DFT results

DFT (r2SCAN) gives VAgAu$_2$ (P4/mmm) a spectral reflectance R(λ) at 450 nm of 60 %, a spectral reflectance R(λ) at 550 nm of 65 %, a spectral reflectance R(λ) at 633 nm of 65 % and a spectral reflectance R(λ) at 650 nm of 65 %.
DFT (r2SCAN) gives Mg$_2$PdAg (Fm-3m) a spectral reflectance R(λ) at 450 nm of 60 %, a spectral reflectance R(λ) at 550 nm of 64 %, a spectral reflectance R(λ) at 633 nm of 89 % and a spectral reflectance R(λ) at 650 nm of 91 %.
DFT (r2SCAN) predicts that PtAgZn$_2$ (P4/mmm) has a spectral reflectance R(λ) at 450 nm of 49 %, a spectral reflectance R(λ) at 550 nm of 54 %, a spectral reflectance R(λ) at 633 nm of 66 % and a spectral reflectance R(λ) at 650 nm of 68 %.
DFT (r2SCAN) predicts that Rh$_5$In$_4$Sn (P4/mmm) has a spectral reflectance R(λ) at 450 nm of 46 %, a spectral reflectance R(λ) at 550 nm of 48 %, a spectral reflectance R(λ) at 633 nm of 46 % and a spectral reflectance R(λ) at 650 nm of 46 %.
DFT (r2SCAN) predicts that Sc$_2$TaRu$_3$ (Cmmm) has a spectral reflectance R(λ) at 450 nm of 49 %, a spectral reflectance R(λ) at 550 nm of 49 %, a spectral reflectance R(λ) at 633 nm of 53 % and a spectral reflectance R(λ) at 650 nm of 54 %.
DFT (r2SCAN) gives Hf$_2$WB$_6$ (P6/mmm) a spectral reflectance R(λ) at 450 nm of 41 %, a spectral reflectance R(λ) at 550 nm of 48 %, a spectral reflectance R(λ) at 633 nm of 58 % and a spectral reflectance R(λ) at 650 nm of 60 %.
DFT (r2SCAN) gives WCoNi2 (I-4m2) a spectral reflectance R(λ) at 450 nm of 62 %, a spectral reflectance R(λ) at 550 nm of 60 %, a spectral reflectance R(λ) at 633 nm of 59 % and a spectral reflectance R(λ) at 650 nm of 58 %.
DFT (r2SCAN) gives BaPtSnSi$_2$ (I4mm) a spectral reflectance R(λ) at 450 nm of 52 %, a spectral reflectance R(λ) at 550 nm of 50 %, a spectral reflectance R(λ) at 633 nm of 47 % and a spectral reflectance R(λ) at 650 nm of 47 %.